Simulation summary

Crystal & System & Theory & Remark & Shortest cell edge in the pseudocubic setting [Å] & Intermediate axis length of the pseudocubic unit cell [Å] & Longest pseudocubic lattice constant [Å] \\
\hline
monoclinic (P21/c) Hf0.5Zr0.5O2 with La on 6.25% of the cation sites and Ta on 6.25% of the cation sites & clamped to the polar phase's (001) plane at +2% biaxial strain, in its own lowest orientation, one quasi-random Hf14Zr14La2Ta2O64 cell & r²SCAN & not checked against measurements & 5.177 & 5.191 & 5.397 \\
antipolar o-HfO₂ (Pbca) with Sn substituted at 6.25% of the cation sites & coherent with the (111) plane of the polar phase at -2% biaxial strain, in its own most stable orientation, one SQS supercell (Hf₃₀Sn₂O₆₄) & LDA & not checked against measurements & 4.920 & 4.969 & 5.140 \\